DFT results

Crystal & Space group & Case & Functional & Remark & Result \\
\hline
monoclinic YbCuAl$_2$ & C2/m, #12 & - & N12 & - & density of states within about 0.4 eV of the Fermi level 0.411 states/eV per atom \\
hexagonal MnFe$_2$Ni & P$\bar{6}$m2, #187 & neutral missing Mn atom (v$_{Mn}$), 36-atom cell & r2SCAN+rVV10 & - & density of states within about 0.4 eV of the Fermi level 0.955 states/eV per atom; spin polarisation near the Fermi level -65.64 %; largest spin moment on one atom 3.584 μB \\
monoclinic Hf$_4$O & C2/c, #15 & substitutional Ta impurity at the Hf site (Ta$_{Hf}$) (14-fold site), 1 in 24 & BEEF-vdW & - & density of states within about 0.4 eV of the Fermi level 0.615 states/eV per atom \\
cubic TaIrNi$_4$ & F$\bar{4}$3m, #216 & - & LDA & - & density of states within about 0.4 eV of the Fermi level 1.091 states/eV per atom \\
triclinic VRu$_5$ & P1, #1 & - & optB88-vdW & - & density of states within about 0.4 eV of the Fermi level 0.949 states/eV per atom \\
monoclinic Ir$_2$SnPb$_7$ & Cm, #8 & - & r2SCAN & - & density of states within about 0.4 eV of the Fermi level 0.446 states/eV per atom; energy of mixing from IrSn4 and IrPb4 in the P4/nbm structure 3.121 meV/atom \\
Pt7Cu & Fm-3m & Cd substituting for Cu, 1 in 4 & PBEsol & - & density of states within about 0.4 eV of the Fermi level 1.104 states/eV per atom \\
Hf4InSn & P4/mcc & - & HISS & - & density of states within about 0.4 eV of the Fermi level 0.462 states/eV per atom \\
monoclinic Sn$_3$Sb$_4$ & C2/m, #12 & substitutional Bi impurity at the Sn site (Bi$_{Sn}$) (site 1 of 3), 1 in 18 & PBEsol & - & density of states within about 0.4 eV of the Fermi level 0.432 states/eV per atom \\
monoclinic NbSi$_3$C$_4$ & Pm, #6 & neutral missing Si atom (v$_{Si}$) (site 4 of 6), 32-atom cell & r2SCAN & - & density of states within about 0.4 eV of the Fermi level 0.126 states/eV per atom \\
rhombohedral Mo$_2$W$_2$Cr$_9$ & R3m, #160 & - & r2SCAN+rVV10 & - & density of states within about 0.4 eV of the Fermi level 1.056 states/eV per atom; energy of mixing from W4Cr9 and Mo4Cr9 in the R-3m structure 0.214 meV/atom \\
tetragonal Pd$_2$CoNiGe$_2$ & P$\bar{4}$m2, #115 & - & LDA & - & density of states within about 0.4 eV of the Fermi level 0.552 states/eV per atom \\
Sb4As2Te3Se & Cm & - & HSE06+D3(BJ) & - & density of states within about 0.4 eV of the Fermi level 0.108 states/eV per atom \\
trigonal Sr$_3$TaTi$_2$O$_9$ & P$\bar{3}$m1, #164 & neutral antisite Sr on the Ti sublattice (Sr$_{Ti}$), 45-atom cell & rev-vdW-DF2 & - & density of states within about 0.4 eV of the Fermi level 0.144 states/eV per atom \\
triclinic Hf$_2$Zr$_2$C$_3$ & P$\bar{1}$, #2 & - & AM05 & - & density of states within about 0.4 eV of the Fermi level 0.341 states/eV per atom \\
hexagonal Y$_6$NiIn$_2$ & P$\bar{6}$2m, #189 & - & PBEsol & - & density of states within about 0.4 eV of the Fermi level 1.310 states/eV per atom \\
FeMoO₄ (ferrous molybdate) & No. 216 & W_Mo center, 1 of 4 replaced & PBEsol & - & density of states within about 0.4 eV of the Fermi level 0.376 states/eV per atom; spin polarisation near the Fermi level -100 %; net spin moment of the cell 16 μB; largest spin moment on one atom 3.274 μB \\
hexagonal NbCu$_2$ & P6/mmm, #191 & - & r2SCAN & doubtful & density of states within about 0.4 eV of the Fermi level 0.302 states/eV per atom \\
monoclinic ordered Mg$_{0.75}$Zn$_{0.25}$Cu$_2$ & Cm, #8 & neutral antisite Zn on the Cu sublattice (Zn$_{Cu}$) (site 2 of 6), 36-atom cell & r2SCAN+D3(BJ) & - & density of states within about 0.4 eV of the Fermi level 0.360 states/eV per atom \\
Mo2VO6 & P42/mnm & - & GAM & - & density of states within about 0.4 eV of the Fermi level 0.518 states/eV per atom; spin polarisation near the Fermi level 35.28 %; largest spin moment on one atom 1.431 μB \\
tetragonal Zr$_2$RhPt$_3$Si$_4$ & P$\bar{4}$m2, #115 & substitutional Sc impurity at the Zr site (Sc$_{Zr}$), 1 in 8 & HSE06 & - & density of states within about 0.4 eV of the Fermi level 0.178 states/eV per atom \\
Al4Ta2C5 & C2/m & neutral C vacancy (next to 3 Al and 3 Ta), 33-atom cell & r2SCAN & - & density of states within about 0.4 eV of the Fermi level 0.135 states/eV per atom \\
ZrGaSe & P4/nmm & S substituting for Se, 1 in 8 & GAM & - & density of states within about 0.4 eV of the Fermi level 0.496 states/eV per atom \\
tetragonal NbCoC$_2$ & P4/mmm, #123 & - & MS-B86bl & - & density of states within about 0.4 eV of the Fermi level 0.403 states/eV per atom; energy of mixing from NbC and CoC in the Fm-3m structure 146.2 meV/atom \\
trigonal Sr$_2$Au$_3$Ga$_6$ & P31m, #157 & - & r2SCAN+SOC & - & density of states within about 0.4 eV of the Fermi level 0.386 states/eV per atom \\
trigonal PtNiCuAl$_3$ & P3m1, #156 & substitutional Ag impurity at the Cu site (Ag$_{Cu}$), 1 in 6 & r2SCAN & - & density of states within about 0.4 eV of the Fermi level 0.260 states/eV per atom \\
orthorhombic HfTi$_5$Ga$_6$ & Immm, #71 & neutral missing Ga atom (v$_{Ga}$) (next to 4 Ga, 2 Hf and 6 Ti), 36-atom cell & HSE06 & - & density of states within about 0.4 eV of the Fermi level 0.495 states/eV per atom \\
tetragonal ScHf$_2$Ir$_9$ & P4/mmm, #123 & neutral missing Hf atom (v$_{Hf}$), 24-atom cell & r2SCAN & - & density of states within about 0.4 eV of the Fermi level 0.835 states/eV per atom \\
ZrPd6Ga & P4/mmm & - & TASK & - & density of states within about 0.4 eV of the Fermi level 0.340 states/eV per atom \\
YZr3C2S2 & P3m1 & P substituting for C (next to 6 Zr), 1 in 8 & LDA & - & density of states within about 0.4 eV of the Fermi level 0.305 states/eV per atom \\
hexagonal HfV$_6$P$_4$ & P$\bar{6}$m2, #187 & - & optB88-vdW & doubtful: the average over energy may be far from the value at the Fermi level itself, and can even change the other way & density of states within about 0.4 eV of the Fermi level 0.857 states/eV per atom \\
cubic Mn$_3$Si (trimanganese silicide) & Fm$\bar{3}$m, #225 & neutral missing Si atom (v$_{Si}$), 32-atom cell & LAK & - & density of states within about 0.4 eV of the Fermi level 0.597 states/eV per atom; spin polarisation near the Fermi level 36.30 %; net spin moment of the cell 52.15 μB; largest spin moment on one atom 3.191 μB \\